1. cubic CaTa2O6 (calcium metatantalate) (No. 200): DFT-r2SCAN ΔE_f -3.2 eV/atom
2. orthorhombic Al2TiBr8 (aluminum titanium bromide) (No. 58): r2SCAN+U+rVV10 ΔE_f -1.3 eV/atom
3. orthorhombic cordierite Mg2Al4Si5O18: DFT-r2SCAN ΔE_f -3.1 eV/atom [experiment: formation enthalpy = -2177 kcal/mol (cordierite, 298 K)]
4. tetragonal MgCd4Te5 (magnesium cadmium telluride) (No. 119): r2SCAN+rVV10 ΔE_f -0.6 eV/atom
5. tetragonal InF (indium monofluoride) (No. 129): r2SCAN+rVV10 ΔE_f -1.9 eV/atom
6. Sr(OH)I (Pnma): DFT-r2SCAN ΔE_f -2.0 eV/atom
7. Pb2WO5 (C2/m): DFT-r2SCAN ΔE_f -1.9 eV/atom
8. tetragonal LuBi2O4I (No. 123): DFT-r2SCAN ΔE_f -2.1 eV/atom